cubic Ho-Ni-In compound HoNi₄In (F4̄3m), (100) surface by DFT-r2SCAN (remark: on (100), with the saddle 0.30 eV below the gas) => NH₃ dissociation barrier starting from the gas-phase molecule at the r2SCAN level 0.00 eV
monoclinic Nd₅NSe₄ (P2₁/m), (211) surface by DFT-r2SCAN (remark: on (211), with the saddle 0.34 eV below the gas) => NH₃ dissociation barrier starting from the gas-phase molecule at the r2SCAN level 0.00 eV
monoclinic Mn₂Si (manganese silicide) (C2/m), (001) surface by DFT-r2SCAN (remark: on the Mn side of (001), next to Mn) => NH₃ dissociation barrier starting from the gas-phase molecule at the r2SCAN level 0.14 eV, r2SCAN NH₃* dissociation barrier 1.33 eV, r2SCAN transition-state energy for NH₃ dissociation 0.14 eV, r2SCAN dissociative adsorption energy of NH₃ (adjacent fragments) -0.50 eV
monoclinic HfNb₄C₃NH (Cm), (103) surface by DFT-r2SCAN (remark: on the second side of (103), with the saddle 0.24 eV below the gas) => NH₃ dissociation barrier starting from the gas-phase molecule at the r2SCAN level 0.00 eV
orthorhombic Li₂ScMg₁₅Ge₉ (lithium scandium magnesium germanide) (F222), (331) surface by DFT-r2SCAN (remark: on the ScMg8 side of (331), with the saddle 0.37 eV below the gas) => NH₃ dissociation barrier starting from the gas-phase molecule at the r2SCAN level 0.00 eV
Y2CoCuSn2 (P21/m), (101) surface by DFT-r2SCAN (remark: on (101), with the saddle 0.38 eV below the gas) => NH₃ dissociation barrier starting from the gas-phase molecule at the r2SCAN level 0.00 eV
Y5AlTe4 (C2/m), (31-2) surface by DFT-r2SCAN (remark: on (31−2), with the saddle 0.13 eV below the gas) => NH₃ dissociation barrier starting from the gas-phase molecule at the r2SCAN level 0.00 eV
Ca4SnGe (P21/m), (100) surface by DFT-r2SCAN (remark: on (100), with the saddle 0.05 eV below the gas) => NH₃ dissociation barrier starting from the gas-phase molecule at the r2SCAN level 0.00 eV
orthorhombic BaAl₂Ge₂ (barium aluminum germanide) (Pnma), (001) surface by DFT-r2SCAN (remark: on (001), nearest to Al and Ge) => NH₃ dissociation barrier starting from the gas-phase molecule at the r2SCAN level 0.16 eV, r2SCAN NH₃* dissociation barrier 0.84 eV, r2SCAN transition-state energy for NH₃ dissociation 0.16 eV, r2SCAN dissociative adsorption energy of NH₃ (adjacent fragments) -1.14 eV
AlB2-type MgB2 (P6/mmm), (0001) surface by DFT-r2SCAN (remark: on (0001), N next to Mg, H to B and Mg) => NH₃ dissociation barrier starting from the gas-phase molecule at the r2SCAN level 0.02 eV, r2SCAN NH₃* dissociation barrier 1.02 eV, r2SCAN transition-state energy for NH₃ dissociation 0.02 eV
orthorhombic Nb₂Mn₄Si₅ (niobium manganese silicide) (Ibam), (100) surface by DFT-r2SCAN (remark: on (100), N next to Mn, H to Nb) => NH₃ dissociation barrier starting from the gas-phase molecule at the r2SCAN level 0.06 eV, r2SCAN NH₃* dissociation barrier 1.24 eV, r2SCAN transition-state energy for NH₃ dissociation 0.06 eV
tetragonal Sr-In compound Sr₅In₃ (I4/mcm), (001) surface by DFT-r2SCAN (remark: on the In side of (001), N next to Sr, H to In and Sr) => NH₃ dissociation barrier starting from the gas-phase molecule at the r2SCAN level 0.06 eV, r2SCAN NH₃* dissociation barrier 0.78 eV, r2SCAN transition-state energy for NH₃ dissociation 0.06 eV, r2SCAN dissociative adsorption energy of NH₃ (adjacent fragments) -1.05 eV
hexagonal Li₃La₂As₃ (lithium lanthanum arsenide) (P6₃/mcm), (112̄1) surface by DFT-r2SCAN (remark: on (11−21), N next to La and Li, H to As, La and Li) => NH₃ dissociation barrier starting from the gas-phase molecule at the r2SCAN level 0.04 eV, r2SCAN NH₃* dissociation barrier 0.93 eV, r2SCAN transition-state energy for NH₃ dissociation 0.04 eV
BaMn2AsN (Cmcm), (112) surface by DFT-r2SCAN (remark: on (112), with the saddle 0.08 eV below the gas) => NH₃ dissociation barrier starting from the gas-phase molecule at the r2SCAN level 0.00 eV
cubic Hf-Co-Sn compound HfCoSn (F4̄3m), (100) surface by DFT-r2SCAN (remark: on (100), with the saddle 0.21 eV below the gas) => NH₃ dissociation barrier starting from the gas-phase molecule at the r2SCAN level 0.00 eV
Lu4GaTe3 (P2/c), (10-1) surface by DFT-r2SCAN (remark: on (10−1), with the saddle 0.25 eV below the gas) => NH₃ dissociation barrier starting from the gas-phase molecule at the r2SCAN level 0.00 eV